First-principles data

Ag6 Zn7 (I4/mmm, tetragonal) / r2SCAN meta-GGA / formation energy from the elements: -0.03 eV/atom
In1 S3 Si1 (P-31m, trigonal) / HSE06, of the electrons alone, at long wavelengths / birefringence Δn: 0.670 / index of refraction: 2.215
hexagonal HfB<sub>2</sub> / r2SCAN meta-GGA / root mean square Fermi velocity: 10.34 10⁵ m/s / ħω_p,a: 4.92 eV / Drude plasma frequency for E ∥ b: 4.92 eV / plasma energy along the c direction: 4.72 eV
Sc5SiSe4 (I4/m) / linear response in r2SCAN / dimensionless e-ph coupling constant: 0.34
K2 O9 Si3 Ti1 (R3, rhombohedral) / r2SCAN+rVV10 / bulk modulus B<sub>0</sub>: 51 GPa
(100)-oriented Ba1 Sb8 surface (P-1, triclinic) / r2SCAN meta-GGA / surface energy γ: 0.35 J m-2
(10-19)-oriented N4 Ti6 Zn1 surface (P6<sub>3</sub>/mmc, hexagonal) / r2SCAN meta-GGA / surface energy γ: 2.17 J m-2
Cu1 O8 P2 V1 (P2<sub>1</sub>/m, monoclinic) / r2SCAN+U / net magnetization: 0.00 μ_B/atom
YWC2 (Pnma) / r2SCAN meta-GGA / intermediate principal plasma energy normalized to the largest: 0.88 / solar absorptance of a flat surface: 50 % / daylight transmittance at a film thickness of 200 nm: 0.00 % / LSPR quality factor −ε′/ε″ (λ = 555 nm): 0.00 / R(555 nm): 47 % / variation of reflectance R with polarisation at 555 nm: 6 points
Co1 Te4 Ti2 (C2/m, monoclinic) / r2SCAN meta-GGA / maximum atomic magnetic moment μ<sub>max</sub>: 1.65 Bohr magnetons / saturation magnetization: 0.21 T / unsigned degree of spin polarisation at E<sub>F</sub>: 99 % / lowest energy among non-FM spin configurations, referenced to FM: 4 meV per magnetic atom
Bi1 Li5 S4 (P2/m, monoclinic) / r2SCAN+D4 / net magnetization: 0.00 μ_B/atom
Ba2 Ge3 Pt1 (Fmmm, orthorhombic) / r2SCAN meta-GGA / net magnetization: 0.00 μ_B/atom
P2O5 (Fdd2) / HSE06 hybrid DFT / calculated band gap: 7.67 eV; vs experimental value: P2O5 (amorphous): optical gap = 8.6 eV (UV absorption edge)
Ti2CN (P4/mmm) / r2SCAN meta-GGA / r2SCAN Fermi-surface spread of the superconducting gap Δ<sub>k</sub>, including any spin-orbit correction: 92 % / London penetration depth λ<sub>L</sub> in the clean limit: 40 nm / ξ<sub>0</sub> (clean limit, r2SCAN + any SOC correction): 236 nm / r2SCAN λ⟨ω²⟩ with spin-orbit correction where applied: 1204 meV² / logarithmic average phonon frequency ω<sub>log</sub> in r2SCAN, including any spin-orbit correction: 40.4 meV
CaNiF6 (R-3) / r2SCAN meta-GGA / formation energy from the elements: -2.68 eV/atom
As1 S4 Y5 (I4/m, tetragonal) / PBEsol with the coupling to phonons / electronic specific heat coefficient γ: 14.11 mJ/(mol K²)